Calculated properties

Crystal & System & Functional & Remark & per-cell gain in infrared absorption intensity, given as that of one equally tall line [km/mol] \\
\hline
α-cristobalite SiO2(101) with 4.9 single silanols per nm² & gain peak (mostly the O-H stretch of hydrogen-bonded OH bonded to Si) in the infrared difference spectrum (after less before, reacting groups only, field normal to the surface, 20 cm-1 line width) of the step O-HfCl3* + O → O-HfOCl2* + Cl (earlier: HfCl4 binds at O-H and loses Cl as HCl), 1.6 nm² cell & r²SCAN+rVV10 & not checked against measurements; the product may have lower forms & 250 \\